First-principles data

transition-state theory on rev-vdW-DF2//r²SCAN+rVV10 (no better than guessing on published processes) run on pristine Mo(110) compared with an amorphous Si3N4 surface carrying 4.3 NH2 and 4.3 NH groups per nm², initial uptake of bis(tert-butylimido)bis(dimethylamido)molybdenum after the inhibitor acetylacetone (enol) (100 Pa; a layer with a one-molecule gap in each cell wherever it stays), precursor gas at 10 Pa (remark: this method missed its lab check on sticking probabilities; first steps on ideal surfaces, not a film's selectivity; one patch of a glass that a learned potential made; the limits are for a further step that takes 1 s or no time; the slab has a lower form; this approach missed its lab check on selectivity; uptake on Mo(110) may be too low) finished: lower limit of the common logarithm of the Mo(110)-to-Si3N4 uptake-rate ratio at 350 °C = -13.8, upper end of the range of log10(rate on Mo(110) / rate on Si3N4) for uptake at 350 °C = -11.9